Simulation summary

We ran rev-vdW-DF2 on Mo in place of one Rh atom 4.3 Å below the Rh(111) surface and found that its height of Mo relative to the top atomic plane of the clean surface is -4.32 Å, its Δr(Mo) relative to the lattice site is 0.01 Å, its shortest d(Mo–Rh) is 2.66 Å, its QTAIM charge of Mo is 0.99 e and its Δr_max (host atoms) is 0.04 Å.
When Mo_Pd in Pd(111) (site depth 4.5 Å) is calculated with rev-vdW-DF2, the height of Mo relative to the top atomic plane of the clean surface is -4.48 Å, the Δr(Mo) relative to the lattice site is 0.03 Å, the shortest d(Mo–Pd) is 2.69 Å, the QTAIM charge of Mo is 1.08 e and the Δr_max (host atoms) is 0.05 Å.
When Mo substituting for one Si atom at a depth of 4.4 Å in Si-terminated C54 TiSi2(111) (cell edges a₀ < b₀ < c₀) is calculated with rev-vdW-DF2 (remark: the clean surface is partly reconstructed), the height of Mo relative to the top atomic plane of the clean surface is -4.45 Å, the Δr(Mo) relative to the lattice site is 0.26 Å, the shortest d(Mo–Si) is 2.53 Å, the shortest d(Mo–Ti) is 2.56 Å, the QTAIM charge of Mo is -0.19 e and the Δr_max (host atoms) is 0.17 Å.
We ran rev-vdW-DF2 on Mo in place of one Ni atom 1.6 Å below the Ni/Si-terminated NiSi(010) surface (axes b < a < c) and found that its height of Mo relative to the top atomic plane of the clean surface is -1.22 Å, its Δr(Mo) relative to the lattice site is 0.49 Å, its shortest d(Mo–Si) is 2.43 Å, its shortest d(Mo–Ni) is 2.61 Å, its QTAIM charge of Mo is 0.20 e and its Δr_max (host atoms) is 0.71 Å.